At the rev-vdW-DF2 level, the reaction CCO* → CO* + C* on Ru(10-15) (remark: not checked against measurements) shows a reaction energy with each species adsorbed separately of -0.47 eV.
At the rev-vdW-DF2 level, the reaction cyclo[CCCHCHCH]* → CCHCHCHC* on Mo/Si-terminated tetragonal MoSi2(110) (remark: not checked against measurements) shows a reaction energy with each species adsorbed separately of 0.48 eV.